DFT results

When the (201̄) face of ZnHf₃Si₃ in C2/m is calculated with r²SCAN, the workfunction is 4.48 eV.
We ran GGA-PBEsol on the (321) surface of Mo3Ir in Pm-3n and found that its workfunction is 4.39 eV.